Computed values

| formula | space group | case | theory | remark | result |
|---|---|---|---|---|---|
| indium gallium zinc oxide (InGaZnO4) | No. 10 | Zn_{Ga}-Zn_{Ga} pair, Ga and Zn ordered in rows, charge -1, spin 1/2, about Cs symmetry, nucleus: O with 1 Ga at 1.88 Å and 2 Zn at 1.94 to 1.97 Å, 2.81 Å from the atom with the most spin, mean of 2 alike | HSE06 | - | smallest-magnitude principal value of the ¹⁷O hyperfine tensor 1.37 MHz; principal component of A(¹⁷O) with the second-largest magnitude 1.39 MHz; ¹⁷O HFC principal value Aii (greatest in magnitude) -17.8 MHz; core-polarisation term of the isotropic ¹⁷O HFCC 5.20 MHz |
| (2×1) phase of H-covered Si(001) | - | band of the Ge-B stretch of BH2 bonded to two Ge (mixed with the skeletal bend at Ge bonded to B, Ge and two Si; the lower in wavenumber of 2 such; one mode per cell) at the reacting site after the step BH3(g) + H* → BH2* + H2(g) (at a surface Ge atom next to Ge), cell area 2.4 nm² | PBEsol | not checked against measurements; the product may have lower forms; rough, from few k-points | IIR per cell (in-plane, x + y) 38 km/mol |
| gallium mononitride (GaN) | - | interstitial Co (Co_{i}) diffusion, path: the lowest for long-range travel within one plane, charge +2 | r2SCAN | the supercell may bias an open shell's anisotropy; not checked against measurements | activation energy for migration under hydrostatic strain, volume change -1.5% 1.266 eV; activation energy for migration under hydrostatic strain, volume change +1.5% 1.123 eV; migration energy at -2% biaxial strain in the (001) plane 1.194 eV; migration energy at +2% biaxial strain in the (001) plane 1.154 eV; lowest migration barrier over all orientations with uniaxial stress along [100] giving -1% strain 1.155 eV; lowest migration barrier over all orientations with uniaxial stress along [100] giving +1% strain 1.169 eV |
| monoclinic (P21/c) Hf0.75Zr0.25O2 with uncompensated vacancies on 1.56% of the O sites | - | stress-free, one quasi-random Hf24Zr8O63 cell | r2SCAN | not checked against measurements | average clamped static dielectric constant 18.2; average high-frequency dielectric constant ε∞ 4.78; lowest eigenvalue of the clamped static dielectric tensor 14.9; intermediate principal static κ at fixed strain 18.8; highest principal static relative permittivity at constant strain 20.8 |